DFT results

| Compound | Symmetry | Theory | Remark | Result |
|---|---|---|---|---|
| RePt8 | #139 | r²SCAN+rVV10 | - | formation enthalpy -0.05 eV/atom |
| PtAu | Pm-3m | DFT (r2SCAN) | without LO-TO splitting | highest-frequency Γ mode without LO–TO splitting 151 cm-1 |